Computed values

When hexagonal SnAu in #194 (NiAs prototype, fully relaxed shear in the (10-10)[-12-10] slip system) is calculated with r²SCAN, the ρv² of the slowest elastic wave under 21% shear strain is 2.3 GPa and the ρv² of the slowest elastic wave under 28% shear strain is 3.0 GPa.
We ran r²SCAN on hexagonal ZnO in #186 (wurtzite, (0001)[1-100] shear at a fixed hydrostatic pressure of 4 GPa, other stress components relaxed, stress and strain relative to the hydrostatic state) and found that its ρv² of the slowest elastic wave under 28% shear strain is 8.5 GPa.
We ran r²SCAN on ZrSi2 in Cmcm (C49 structure, axes c < a < b, in tension along [100], other stresses relaxed) (remark: past the first instability in r2SCAN) and found that its minimum eigenvalue of the acoustic tensor at 10% tensile strain is 45.9 GPa, its minimum eigenvalue of the acoustic tensor at 12.5% tensile strain is 46.3 GPa and its minimum eigenvalue of the acoustic tensor at 20% tensile strain is -11.5 GPa.
When cubic GaP in #216 (sheared along [11-2] on (111), cell otherwise free to relax) is calculated with r²SCAN, the ρv² of the slowest elastic wave under 31.5% shear strain is 6.2 GPa.
When cubic BAs in #216 (sheared along [1-10] on (111), cell otherwise free to relax) is calculated with r²SCAN, the ρv² of the slowest elastic wave under 28% shear strain is 11.5 GPa.
We ran r²SCAN on cubic NaCl in #225 (tensile axis ∥ [110], all other σij = 0) (remark: past the first instability in r2SCAN) and found that its minimum eigenvalue of the acoustic tensor at 22.5% tensile strain is 0.5 GPa and its minimum eigenvalue of the acoustic tensor at 25% tensile strain is -1.7 GPa.